Calculated properties

- reaction Mo((CH3)3CN)2(NH3)* → Mo((CH3)3CN)(NH3)* + (CH3)3CN* on Mo/N-terminated β-Mo2N(001): harmonic transition-state theory on optB88-vdW//rev-vdW-DF2 (remark: the same calculation in rev-vdW-DF2 missed its lab check on barriers; the program warned about an electronic state) log10 of the forward rate coefficient in s⁻¹ at 200 °C -2.3, log10 of the forward rate coefficient in s⁻¹ at 300 °C 0.3, log10 of the forward rate coefficient in s⁻¹ at 400 °C 2.0, common logarithm of the rate constant of the back reaction in s⁻¹ per site, at 300 °C and unit coverages 5.2
- bare TiN(100) versus amorphous SiO₂ with 4.1 OH per nm², initial uptake of HfCl4 after the inhibitor acetylacetone (enol) (100 Pa; a layer with a one-molecule gap in each cell wherever it stays), at 10 Pa precursor: transition-state theory on optB88-vdW//r²SCAN+rVV10 (no better than guessing on published processes) (remark: r2SCAN+rVV10 missed its lab check on sticking probabilities; first steps on ideal surfaces, not a film's selectivity; one patch of a glass that a learned potential made; the slab has a lower form; this approach missed its lab check on selectivity; uptake on TiN(100) is rough) log10 of the uptake rate on TiN(100) over that on SiO₂ at 150 °C 0.0, log10 of the uptake rate on TiN(100) over that on SiO₂ at 250 °C 0.0, log10 of the uptake rate on TiN(100) over that on SiO₂ at 350 °C 0.1
- low-density non-crystalline InGaZnO₄ (mass density 4.75 g/cm³), O atom (bonded to 2 In and 1 Ga; to 2 In and 1 Zn without the defect; 2.08 Å from the defect) at an O vacancy (charge +2; the missing O was bonded to 2 In and 1 Ga; nearest metals In at 2.2 Å, Ga at 2.3 Å, Zn at 2.8 Å and In at 3.3 Å): r²SCAN (remark: not checked against measurements; a learned potential made the glass; includes a lasting rearrangement of the glass; without the cell's charged background, about 0.2 eV higher per unit of positive charge; with the core hole its sign may differ) initial-state O 1s core-level binding energy shift relative to the O average in the defect-free film 0.06 eV, initial-state O 1s core-level shift (CLS) from the same atom's binding energy in the pristine structure 0.35 eV
- Al₃Ti (No. 139), Ti lattice sites left vacant at random, D0_22 phase, defects on 48% of Ti sites, or 12.0 per 100 total sites, no lattice vibrations, isotropic average: r²SCAN + Kubo-Greenwood on PBEsol geometries (remark: not checked against measurements; many defects may have changed form on relaxing; a cell changed shape, which a film might not allow) residual resistivity ρ_0 122 micro-ohm cm, ρ_res/c (c = defect concentration) 10 μΩ cm per % of sites
- surface reaction CH₂CC_ads → CHCC_ads + H_ads on single-crystal Mo(321): harmonic transition-state theory on optB88-vdW//rev-vdW-DF2 (remark: the same calculation in rev-vdW-DF2 missed its lab check on barriers) log10 of the forward rate coefficient in s⁻¹ at 200 °C 8.1, log10 of the forward rate coefficient in s⁻¹ at 300 °C 8.9, log10 of the forward rate coefficient in s⁻¹ at 400 °C 9.5, common logarithm of the rate constant of the back reaction in s⁻¹ per site, at 300 °C and unit coverages 3.5
- gas-phase reaction Sc(NiPr2)3 → ScH(NiPr2)2 + iPrN=CMe2: ωB97M-V//PBE0-D3(BJ) (remark: not checked against measurements) ΔrH(298 K) 172.5 kJ mol⁻¹, G(products) − G(reactants) at 298 K and 1 bar 105 kJ mol⁻¹, G(products) − G(reactants) at 500 K and 1 bar 58 kJ mol⁻¹, G(products) − G(reactants) at 700 K and 1 bar 12 kJ mol⁻¹
- gaseous Rh(acac), acac: acetylacetonate: ωB97X-D3(BJ) (remark: a ground state's spin is unsure) dipole moment 0.15 D
- gas-phase reaction La(NMe2)3 → La(NMe2)2 + NMe2: CCSD(T)//PBE0-D3(BJ) (remark: not checked against measurements) reaction enthalpy for bond cleavage at 298 K 330.6 kJ mol⁻¹